Calculated properties

crystal, case, functional, remark, result
"4H-SiC(0001), with one H on each top Si atom, after replacing 12.2 H per nm² by Cl", "reaction H(surface) + HCl(g) → Cl(surface) + H2(g), 0.98 nm² cell", r2SCAN+rVV10, "this method missed its lab check on metals; a rebuilt layer, which a real surface needn't reach; on the hexagonally stacked one of this polytype's two terraces", average ΔE of reaction over the coverage range from zero to the present coverage -0.51 eV; mean energy of reaction for raising the coverage from 9.2 per nm² to this value 0.05 eV
"α-quartz SiO2(10-10) with 7.6 vicinal silanols per nm², after replacing 0.8 OH per nm² by F", "reaction OH(surface) + 1/2 F2(g) → F(surface) + 1/2 O2(g) + 1/2 H2(g), 1.31 nm² surface cell", r2SCAN+rVV10, not checked against measurements, average ΔE of reaction over the coverage range from zero to the present coverage -0.50 eV
Si0.5Ge0.5(100) p(2×2) buckled-dimer surface with 4.9 Cl atoms nm⁻² adsorbed on the initially clean surface, "reaction 1/2 Cl2(g) → Cl(surface), 1.23 nm² surface cell", r2SCAN+rVV10, this method missed its lab check on metals; one random arrangement of the alloy, average ΔE of reaction over the coverage range from zero to the present coverage -2.54 eV; mean energy of reaction for raising the coverage from 3.3 per nm² to this value -2.40 eV
clean Ag(111) surface after uptake of 1.2 S atoms/nm², "reaction S(g) → S(surface), 0.86 nm² surface cell", rev-vdW-DF2//r2SCAN+rVV10, r2SCAN+rVV10 missed its lab check, average ΔE of reaction over the coverage range from zero to the present coverage -3.71 eV
"(10-10)-oriented β-phase Si3N4, starting from a bare surface, with 13.6 adsorbed H per square nanometer", "reaction 1/2 H2(g) → H(surface), 1.32 nm² surface cell", HSE06//r2SCAN+rVV10, "not checked against measurements; a rebuilt layer, which a real surface needn't reach", average ΔE of reaction over the coverage range from zero to the present coverage -0.96 eV; mean energy of reaction for raising the coverage from 9.1 per nm² to this value 0.29 eV
"SrO-terminated, hydroxylated and reconstructed tetragonal SrTiO3(001) surface with two-Sr-bridging OH and lattice OH, after uptake of 0.8 HCl per nm²", "reaction HCl(g) → HCl(surface, split or whole), 1.21 nm² surface cell", r2SCAN+rVV10, "not checked against measurements; a rebuilt layer, which a real surface needn't reach", average ΔE of reaction over the coverage range from zero to the present coverage -2.13 eV
"initially bare Pd(111), after adsorbing 5.1 F per nm²", "reaction 1/2 F2(g) → F(surface), 0.79 nm² cell", RPBE//r2SCAN+rVV10, r2SCAN+rVV10 missed its lab check; its electronic state is in doubt; r2SCAN+rVV10's magnetism here may be an artefact, average ΔE of reaction over the coverage range from zero to the present coverage -1.74 eV; mean energy of reaction for raising the coverage from 3.8 per nm² to this value -1.61 eV
"GaN(10-10) with one fluorine (F) on each top Ga and one H on each top N, in which 4.1 N per nm² are replaced by 3 F each", "reaction N(surface) + 3 HF(g) → 3 F(surface) + NH3(g), 0.99 nm² surface cell", RPBE//r2SCAN+rVV10, not checked against measurements, average ΔE of reaction over the coverage range from zero to the present coverage -0.73 eV; mean energy of reaction for raising the coverage from 3.0 per nm² to this value -1.01 eV
"rearranged form of bare monoclinic ZrO2(001), after replacing 8.4 O per nm² by S", "reaction O(surface) + 1/2 S2(g) → S(surface) + 1/2 O2(g), 1.07 nm² surface cell", HSE06//r2SCAN+rVV10, "not checked against measurements; a rebuilt layer, which a real surface needn't reach", average ΔE of reaction over the coverage range from zero to the present coverage 1.90 eV
clean Cu(100) surface after uptake of 15.8 S atoms/nm², "reaction S(g) → S(surface), 1.01 nm² surface cell", r2SCAN+rVV10, "this method missed its lab check; a rebuilt layer, which a real surface needn't reach", average ΔE of reaction over the coverage range from zero to the present coverage -4.15 eV
"initially bare bixbyite Y2O3(111), after replacing 4.6 O per nm² by S", "reaction O(surface) + 1/2 S2(g) → S(surface) + 1/2 O2(g), 1.94 nm² cell", r2SCAN+rVV10, "not checked against measurements; a rebuilt layer, which a real surface needn't reach", average ΔE of reaction over the coverage range from zero to the present coverage 1.70 eV
"F-substituted anatase TiO2(001), with 5.5 O/nm² of the initially bare surface replaced by 2 F per O", "reaction O(surface) + 2 HF(g) → 2 F(surface) + H2O(g), 1.28 nm² surface cell", RPBE//r2SCAN+rVV10, not checked against measurements; the starting surface has a lower form, average ΔE of reaction over the coverage range from zero to the present coverage -1.50 eV; mean energy of reaction for raising the coverage from 3.1 per nm² to this value -0.80 eV
"rearranged form of bare C54-TiSi2(001), after adsorbing 11.5 O per nm²", "reaction H2O(g) → O(surface) + H2(g), 1.57 nm² cell", rev-vdW-DF2//r2SCAN+rVV10, "not checked against measurements; a rebuilt layer, which a real surface needn't reach; r2SCAN+rVV10's magnetism here may be an artefact", average ΔE of reaction over the coverage range from zero to the present coverage -1.62 eV
"hexagonal La2O3 (0001), bare before modification, with 3.3 O/nm² substituted by 2 Br each", "reaction O(surface) + Br2(g) → 2 Br(surface) + 1/2 O2(g), 1.20 nm² surface cell", HSE06//r2SCAN+rVV10, "not checked against measurements; a rebuilt layer, which a real surface needn't reach", average ΔE of reaction over the coverage range from zero to the present coverage -1.52 eV
"silicon (111) surface, initially bare with a (2×2) adatom and rest-atom structure, with 1.3 × 10¹⁴ Cl atoms/cm² adsorbed", "reaction HCl(g) → Cl(surface) + 1/2 H2(g), 1.53 nm² surface cell", r2SCAN+rVV10, this method missed its lab check on metals, average ΔE of reaction over the coverage range from zero to the present coverage -1.82 eV
clean Rh(111) surface after uptake of 5.4 O atoms/nm², "reaction H2O(g) → O(surface) + H2(g), 0.75 nm² surface cell", r2SCAN+rVV10, this method missed its lab check; r2SCAN+rVV10's magnetism here may be an artefact, average ΔE of reaction over the coverage range from zero to the present coverage 0.32 eV
clean Ru(10-10) surface after uptake of 6.5 H atoms/nm², "reaction 1/2 H2(g) → H(surface), 0.92 nm² surface cell", rev-vdW-DF2//r2SCAN+rVV10, r2SCAN+rVV10 missed its lab check; its electronic state is in doubt; r2SCAN+rVV10's magnetism here may be an artefact, average ΔE of reaction over the coverage range from zero to the present coverage -0.57 eV; mean energy of reaction for raising the coverage from 4.4 per nm² to this value -0.59 eV
"initially bare Ir(100), after adsorbing 20.4 F per nm²", "reaction HF(g) → F(surface) + 1/2 H2(g), 1.18 nm² cell", rev-vdW-DF2//r2SCAN+rVV10, "r2SCAN+rVV10 missed its lab check; a rebuilt layer, which a real surface needn't reach", average ΔE of reaction over the coverage range from zero to the present coverage 0.51 eV
"NbN(100), bare before modification, with each of 2.6 N per nm² replaced by 3 F", "reaction N(surface) + 3/2 F2(g) → 3 F(surface) + 1/2 N2(g), 0.78 nm² surface cell", rev-vdW-DF2//r2SCAN+rVV10, not checked against measurements, average ΔE of reaction over the coverage range from zero to the present coverage -10.43 eV
initially clean α-Al2O3(1-102) after 1:2 replacement of oxygen by bromine (4.1 O nm⁻² replaced), "reaction O(surface) + Br2(g) → 2 Br(surface) + 1/2 O2(g), 1.22 nm² surface cell", HSE06//r2SCAN+rVV10, "not checked against measurements; a rebuilt layer, which a real surface needn't reach", average ΔE of reaction over the coverage range from zero to the present coverage 0.76 eV
"F adsorbed on clean ZrN(100), coverage 19.1 nm⁻²", "reaction 1/2 F2(g) → F(surface), 0.84 nm² surface cell", rev-vdW-DF2//r2SCAN+rVV10, "not checked against measurements; a rebuilt layer, which a real surface needn't reach; the slab may be too thin", average ΔE of reaction over the coverage range from zero to the present coverage -4.19 eV; mean energy of reaction for raising the coverage from 14.3 per nm² to this value -3.60 eV
"mixed H/Br-terminated Ge(100)-(2×1), made from the one-H-per-dimer-atom surface by replacing 3.1 H per nm² with Br", "reaction H(surface) + 1/2 Br2(g) → Br(surface) + 1/2 H2(g), 1.28 nm² surface cell", HSE06//r2SCAN+rVV10, r2SCAN+rVV10 missed its lab check on metals, average ΔE of reaction over the coverage range from zero to the present coverage -1.21 eV
"diamond(100)-(2×1), with one H on each dimer atom, after replacing 7.9 H per nm² by F", "reaction H(surface) + 1/2 F2(g) → F(surface) + 1/2 H2(g), 1.01 nm² surface cell", HSE06//r2SCAN+rVV10, r2SCAN+rVV10 missed its lab check on metals, average ΔE of reaction over the coverage range from zero to the present coverage -1.98 eV
"AlN(0001) at 3 F per 4 top-layer Al, in which 1.0 N atoms per nm² have each been replaced by 3 F", "reaction N(surface) + 3/2 F2(g) → 3 F(surface) + 1/2 N2(g), 1.00 nm² surface cell", RPBE//r2SCAN+rVV10, "not checked against measurements; a rebuilt layer, which a real surface needn't reach; the polar slab has an unscreened field", average ΔE of reaction over the coverage range from zero to the present coverage -10.48 eV
surface formed by adsorbing 7.1 O per nm² on clean NiSi(010) (Miller indices in the Pnma cell whose shortest axis is b), "reaction O(g) → O(surface), 1.13 nm² surface cell", rev-vdW-DF2//r2SCAN+rVV10, "not checked against measurements; a rebuilt layer, which a real surface needn't reach; the starting surface has a lower form", average ΔE of reaction over the coverage range from zero to the present coverage -6.84 eV
"initially bare monoclinic WO3(001), after replacing 0.9 O per nm² by 2 Br each", "reaction O(surface) + 2 HBr(g) → 2 Br(surface) + H2O(g), 1.08 nm² cell", rev-vdW-DF2//r2SCAN+rVV10, not checked against measurements, average ΔE of reaction over the coverage range from zero to the present coverage -0.39 eV